Calculated properties

| Formula | Space group | System | Theory | Remark | Result | experiment |
|---|---|---|---|---|---|---|
| HfO2 | Pca21 | Y on Hf's site next to a vacancy of O, charge 0, spin 1/2, on the O site with 3 Hf at a mean 2.10 Å, about C1 symmetry, nucleus: O with 4 Hf at 2.04 to 2.25 Å, 5.46 Å from the atom with the most spin | r²SCAN on HSE06 geometries | the electron may be partly the host's own; in a test radical the isotropic part was over 25% off the all-electron value | isotropic ¹⁷O hyperfine coupling a -10.1 MHz; axial ¹⁷O hyperfine coupling b (A∥ = a + 2b) -1.69 MHz | - |
| the reaction IrO(Cp)* → Ir(Cp)* + O* on Ir(100) | - | - | r²SCAN+rVV10//rev-vdW-DF2 | the same calculation in rev-vdW-DF2 missed its lab check; an adsorbate's ring lies on the surface, and has nearly left its metal | activation barrier from the adsorbed reactant 0.53 eV | - |
| alpha-aluminum oxide | R-3c, #167 | N replacing O complexed with Ca replacing Al, charge +1, spin 1/2, about C1 symmetry, nucleus: O with 4 Al at 1.82 to 2.02 Å, 2.71 Å from the atom with the most spin | r²SCAN on HSE06 geometries | this charge is never the stable one | quadrupole coupling eQVzz/h of ¹⁷O 2.62 MHz; net spin on the atom (in its Voronoi cell) 0.024 electrons | - |
| bare tetragonal SrTiO3(001), TiO2-ended | - | ordered monolayer of the amine C8H19N (R-NH2 → RNH2*, R = octyl) | r²SCAN+rVV10 on rev-vdW-DF2 geometries | not checked against measurements; a small difference, which magnifies errors | reaction energy per added molecule (on going from 3.30 to 4.95 per nm², negative if favourable) -1.5 eV | - |
| cleavage of BH3* into BH2* and H* on the (0001) face of ruthenium predosed with 3.1 Me-amd per square nanometre | - | 1.59 nm² cell, Me-amd: N,N'-dimethylacetamidinate | harmonic transition-state theory on r²SCAN+rVV10//rev-vdW-DF2 | the same calculation in rev-vdW-DF2 missed its lab check on clean surfaces' barriers; any barrier to entering the layer is left out | log10 of the reaction probability per collision from the gas (300 °C, if the layer doesn't block it) 0.0 | - |
| platinum | Fm-3m, #225 | (701) facet, off-cut from (100), not reconstructed | RPBE on rescaled PBEsol geometries | not checked against measurements | work function 5.40 eV | Pt (Fm-3m): work function 5.64 eV (polycrystal, photoelectric effect) |
| SiHCl2 adsorbed on Si-terminated IrSi(011) (axes b < a < c) precovered with 2.5 CH2CHCH2 per nm² | - | simulation cell of 1.57 nm² in the surface plane | rev-vdW-DF2 | - | net Bader charge on the adsorbate 0.33 e; work function change on adsorption 0.22 eV; highest harmonic wavenumber of the adsorbate 1742 cm-1 | - |
| zinc-blende gallium antimonide | F-43m, #216 | Cu replacing Ga, defects of charge -2, ignoring scattering from mobile carriers | r²SCAN + T-matrix and Boltzmann transport | this method missed its lab check on dopants that give free carriers; the defect's scattering is probably a little low | lattice thermal conductivity at 300 K (1e17 defects/cm³) 36.2 W/(m K); lattice thermal conductivity at 300 K (1e18 defects/cm³) 36.2 W/(m K); lattice thermal conductivity at 300 K (1e19 defects/cm³) 35.4 W/(m K); lattice thermal conductivity at 300 K (1e20 defects/cm³) 30.1 W/(m K); lattice thermal conductivity at 300 K (1e21 defects/cm³) 16.6 W/(m K) | - |
| Zn_1 on Au(100) | - | - | r²SCAN+rVV10 | this method missed its lab check on barriers; a lower route may have been missed | barrier for exchange with a surface atom 0.267 eV | - |
| amorphous In-Ga-O with In:Ga = 1:1 | - | O atom (neighbours In at 2.09 Å (which has 5 O), In at 2.13 Å (6 O), Ga at 2.19 Å (5 O), In at 2.23 Å (6 O)), quenched structure 2 without defects, reorganized into a lower-energy form, spectrum broadened by 1 eV, energy scale aligned using the measured ZnO peak | r²SCAN with half a core hole | not checked against measurements; a learned potential made the glass | peak cross-section of the O K-edge absorption (1st of 2 peaks) 1.22 Mb; peak cross-section of the O K-edge absorption (2nd of 2 peaks) 1.07 Mb | - |
| C | Fd-3m | Ca on C's site, neutral, 1e20 defects/cm³ | PBEsol (partly with r²SCAN force constants) + T-matrix and Boltzmann transport | the same calculation in r2SCAN missed its lab check; rough, as its electronic state depends on the k-points; the force constants are rough; sensitive to a small gap between the defect's levels | reduction of the lattice thermal conductivity at 300 K 80 %; added thermal resistivity at 300 K 1.7 m K/kW | - |
| diamond cubic Si | Fd-3m | Zn on Si's site next to interstitial Na, charge 0, spin 1/2, about Cs symmetry, nucleus: Na with 1 Zn at 2.50 Å and 9 Si at 2.54 to 2.83 Å, part of the defect, 2.77 Å from the atom with the most spin | HSE06 | probably depends on the cell's size | quadrupole coupling eQVzz/h of ²³Na -1.45 MHz; field-gradient asymmetry η 0.69; net spin on the atom (in its Voronoi cell) 0.018 electrons; net p spin on the atom (in its PAW sphere) 0.001 electrons | - |
| rutile titania | - | Mn replacing Ti, charge 0, spin 3/2, about D2h symmetry, nucleus: Mn with 6 O at 1.90 to 1.93 Å, part of the defect and with the most spin | r²SCAN on HSE06 geometries | - | net spin on the atom (in its Voronoi cell) 2.801 electrons | - |
| gas-phase reaction Mo(MeCp)(CO)(NO) + SiH(OSiH3)3 → MoH(Si(OSiH3)3)(MeCp)(CO)(NO) | - | second reactant: a molecular model of a hydride; surface modeled: silica | ωB97X-D3(BJ) | the bond is only partly broken in the product | Hirshfeld charge on the Mo in the product 0.34 e | - |
| titanium | P63/mmc, #194 | Be replacing Ti at the I2 fault, (0001) plane, | r²SCAN | not checked against measurements; this method probably overstates the magnetism | segregation energy (on the site nearest the fault plane, negative if bound) -0.098 eV; segregation energy (on the lowest site near the fault, negative if bound) -0.112 eV | - |
| low-cristobalite SiO2(101) carrying 4.9 single silanol (≡Si–OH) sites per nm² | - | etch step (*CH2)SiF(CH3)2 + HCl(g) → *CH3 + SiClF(CH3)2(g) (HCl breaking the last Si-C back bond), periodic slab with a lateral area of 1.63 nm² | transition-state theory on HSE06-D3(BJ)//r²SCAN+rVV10 with a CCSD(T) cluster correction | r2SCAN+rVV10 missed its lab check on barriers | log10 of the rate of crossing the barrier in s⁻¹ (from the gas at 1 Torr, per free site, 25 °C) -26.1; log10 of the rate of crossing the barrier in s⁻¹ (from the gas at 1 Torr, per free site, 250 °C) -13.9; log10 of the rate of crossing the barrier in s⁻¹ (from the gas at 1 Torr, per free site, 600 °C) -7.3; log10 of the rate constant of crossing the barrier in s⁻¹ (from the adsorbed state, 25 °C) -22.3; log10 of the rate constant of crossing the barrier in s⁻¹ (from the adsorbed state, 250 °C) -7.5; log10 of the rate constant of crossing the barrier in s⁻¹ (from the adsorbed state, 600 °C) 0.3 | - |